Simulation summary

The band of the Si-O stretch of OH bonded to Si (mixed with the bend of OH bonded to Si; motion of the slab's own bonds; 6 modes per cell) at the reacting site before the step O-SiMe3* + Si2Cl6 → O-Si(SiCl3)Cl2* + SiMe3Cl (earlier: SiMe3(NMe2) binds at O-H and loses NMe2 as HNMe2; SiCl3 = trichlorosilyl) on hydroxylated (101) face of α-cristobalite SiO2 with 4.9 OH nm⁻² present as single silanols (1.6 nm² surface cell) was studied in r2SCAN+rVV10 (remark: such values missed their lab check in r2SCAN+rVV10), where its harmonic wavenumber of the band's lowest mode equals 893 cm-1, its harmonic wavenumber of the band's highest mode equals 975 cm-1, its harmonic wavenumber (as seen by a field normal to the surface) equals 925 cm-1 and its harmonic wavenumber (as seen by a field parallel to the surface) equals 911 cm-1.